* ordered Ta0.2Nb0.8C (Amm2): PET-OMat-S (machine-learned potential) modulus of rigidity (Hill average) 84.98 GPa, E_VRH 230.4 GPa, Poisson's ratio (Voigt–Reuss–Hill average) 0.356, longitudinal wave speed cL in a polycrystal 6.615 km s⁻¹, polycrystalline transverse sound velocity 3.130 km s⁻¹, Debye temperature derived from elastic moduli 461.5 K
* HfW4NbC6 (P3m1), with the lattice vectors of HfTa4NbC6: optB88-vdW density of states within about 0.4 eV of the Fermi energy 0.461 states/eV per atom
* Ca2MgH4P2O10 (P-1): RPBE+D3 effective mass of electrons 0.49 m₀
* YScAlN3 (C2/m), at 3 GPa: DFT-PBEsol (remark: doubtful: the gap is so narrow that the bands may be inverted) effective mass of electrons 0.27 m₀
* Heusler Co2MnSb (Fm-3m): DFT-PBE average volume per atom 13.6 Å³/atom
* HfVO4 (Cmmm), +0.8% uniaxial strain along [100]: DFT-PBE average volume per atom 11.5 Å³/atom
* MgCdTe2 (R3m): DFT-PBE E_form -0.67 eV/atom
* Ge2SiC3 (P3m1): r2SCAN+D3(BJ) calculated band-gap energy 0.91 eV
* TaNbCN (P3m1): PET-OMat-S (machine-learned potential) elastic constant C44 152.3 GPa, Poisson's ratio (Voigt–Reuss–Hill average) 0.250, longitudinal wave speed cL in a polycrystal 7.028 km s⁻¹, polycrystalline transverse sound velocity 4.059 km s⁻¹, Debye temperature derived from elastic moduli 597.3 K
* fluorite-type SnO2 (Fm-3m): DFT (LDA) E − E(P3221) -292.7 meV per atom
* GeAsSe, two-dimensional crystal, strained +1% along both in-plane axes: PET-MAD-S 1.6+D3(BJ) (machine-learned potential) softest optical mode frequency at q = 0 (negative if unstable) 34.78 cm-1
* ordered Ga0.5Al0.5N (P3m1): PBE+D3 average volume per atom 11.1 Å³/atom